Task: estimate the r2SCAN ΔSCF result for a metal with a share of the trapped electrons at interstitial H (charge -1; with two electrons trapped on metals) in In-Ga-Zn oxide (amorphous, 4:2:3 metal atomic ratio) (remark: not checked against measurements; a learned potential made the glass; most sites may ionize in a larger cell; some sites include a lasting rearrangement of the glass; most sites are probably less stable than at charge +1).
Answer: scatter (1σ) of the core-level In 3d binding-energy shift (over 30 sites where that is In) 0.28 eV

Q: What does r²SCAN give for an H on metal at an O vacancy holding two H (charge 0) in non-crystalline Ga-Zn oxide of metal composition Ga:Zn = 1:1 (remark: such values missed their lab check, which had only other elements; a learned potential made the glass; some sites include a lasting rearrangement of the glass)?
A: The size of the quadrupole coupling C_Q of ²H (mean over 16 sites) is 0.071 MHz, the size of the quadrupole coupling C_Q of ²H (lowest of 16 sites) is 0.037 MHz, the size of the quadrupole coupling C_Q of ²H (highest of 16 sites) is 0.101 MHz and the scatter (1σ) of the size of the quadrupole coupling C_Q of ²H (over 16 sites) is 0.019 MHz.

Q: What does r²SCAN give for an O atom (bonded to 1 Ga and 3 Zn; 2.94 Å from the defect) at an O vacancy with one H 2.2 Å away (charge -1; as H on metal; the missing O was bonded to 1 In, 1 Ga and 1 Zn; the metals nearest to the vacant site are In at 1.6 Å, Ga at 1.7 Å, Zn at 2.5 Å, Zn at 2.7 Å and Ga at 3.7 Å) in amorphous InGaZnO4 (remark: not checked against measurements; a learned potential made the glass; metals trap two of the electrons, and in HSE06 such forms are almost never as stable as charge +1; without the cell's charged background, about 0.2 eV higher per unit of positive charge; with the core hole its sign may differ)?
A: The initial-state O 1s binding-energy shift (relative to its element's mean in the defect-free film) is 0.49 eV and the initial-state O 1s binding-energy shift (relative to the same atom without the defect) is 0.22 eV.

Task: estimate the RPBE on r2SCAN+rVV10 geometries result for a ferroelectric o-phase (Pca21) HfO2 (111) layer between two grounded Ru (0001) contacts (6 cation planes thick, hcp Ru strained to fit the film, abrupt single-domain model, polarization counted from cubic fluorite, with 1/2 H added for each outermost cation at its top interface, polarized away from the top interface) (remark: not checked against measurements).
Answer: shift of the top interface's electron barrier from the stoichiometric interface's 0.14 eV